{"compound": "the aqueous cleavage of the Y-O bond of Y(OH)2(H2O)-OSi(OH)3 (a cluster model of a silicate of Y) by acid hydrolysis with H3O⁺", "system": "3 further explicit waters, etchant at 1 mol/L, hydrolysis", "method": "ωB97M-V/SMD//B3LYP-D4", "remark": "this method missed its lab check; the metal has fewer neighbors than in many solids, so may react far more easily than its film; the metal may hold too few waters; ωB97M-V's barriers on metals are below measured ones; forms with a further bridge, which can be much lower, were left out", "Δ‡G at 25 °C (greatest increase from the reactants or any preceding local minimum) [kJ/mol]": 51.8, "log10 of the pseudo-first-order Eyring rate constant per bond in s⁻¹ at 25 °C and 1 mol/L etchant": 3.7}
{"compound": "monoclinic HfO₂", "space_group": "P2₁/c", "system": "O-site F next to Hf-site Nb, charge +1, spin 1/2, on the O site with 3 Hf at a mean 2.08 Å, about C1 symmetry, nucleus: Hf with 7 O at 2.03 to 2.28 Å, 3.35 Å from the atom with the most spin", "method": "r²SCAN on HSE06 geometries", "remark": "hardly checked against measurements for such a metal; the isotropic part lacks core polarization", "¹⁷⁷Hf isotropic hyperfine parameter a_iso [MHz]": 11.4, "¹⁷⁷Hf dipolar HFC A_dip (A∥ = A_iso + 2A_dip) [MHz]": 0.47}
{"compound": "Si", "system": "Zn on a lattice site next to Co at an interstitial site, net spin 1 μB at charge 0 and 2 μB at charge -1", "method": "HISS + one-dimensional multiphonon theory with HSE06 coupling", "remark": "the spin is unsure; from an extrapolated curve; other routes probably dominate; such values missed their lab check badly, and real capture can be far faster", "hole capture cross section by direct multiphonon emission at 300 K for the defect in charge state -1 [cm²]": 7e-17}
{"compound": "bare GaAs(110) with an in-plane strain of −1.5%", "system": "reaction PH3(g) → PH2* + H* (dissociative adsorption; PH2 goes to the Ga atom and H to the As atom) at two bonded surface atoms (bare Ga and bare As), 1.31 nm² cell", "method": "transition-state theory on rev-vdW-DF2//r²SCAN+rVV10", "remark": "r2SCAN+rVV10 missed its lab check on barriers", "log10 of the reaction rate per free site in s⁻¹ from the gas at 1 Torr and 400 °C": -3.1, "log10 of the reaction rate per free site in s⁻¹ from the gas at 1 Torr and 550 °C": -2.1, "log10 of the reaction rate per free site in s⁻¹ from the gas at 1 Torr and 700 °C": -1.3, "lg(k/s⁻¹), adsorbed state → TS, at 400 °C": 2.8, "lg(k/s⁻¹), adsorbed state → TS, at 550 °C": 4.5, "lg(k/s⁻¹), adsorbed state → TS, at 700 °C": 5.8}